DFT results

compound & space group & theory & result \\
\hline
rhombohedral La6RuRhPt2 intermetallic & R3 & r2SCAN & imaginary part of the dielectric constant due to interband transitions at 0.5 eV 50; imaginary part of the dielectric constant due to interband transitions at 0.75 eV 38; imaginary part of the dielectric constant due to interband transitions at 1 eV 33; imaginary part of the dielectric constant due to interband transitions at 1.25 eV 30; imaginary part of the dielectric constant due to interband transitions at 1.5 eV 24; imaginary part of the dielectric constant due to interband transitions at 2 eV 16 \\
orthorhombic Y4Pd3Zn intermetallic & Pmm2 & r2SCAN & imaginary part of the dielectric constant due to interband transitions at 0.5 eV 85; imaginary part of the dielectric constant due to interband transitions at 0.75 eV 55; imaginary part of the dielectric constant due to interband transitions at 1 eV 38; imaginary part of the dielectric constant due to interband transitions at 1.25 eV 30; imaginary part of the dielectric constant due to interband transitions at 1.5 eV 19; imaginary part of the dielectric constant due to interband transitions at 2 eV 14 \\
rhombohedral iron indium tin sulfide (Fe3InSnS2) & R-3m & r2SCAN & imaginary part of the dielectric constant due to interband transitions at 3 eV 12; imaginary part of the dielectric constant due to interband transitions at 5 eV 7.9 \\
LaMg2Zn & F-43m & r2SCAN & imaginary part of the dielectric constant due to interband transitions at 3 eV 9.4; imaginary part of the dielectric constant due to interband transitions at 5 eV 5.7 \\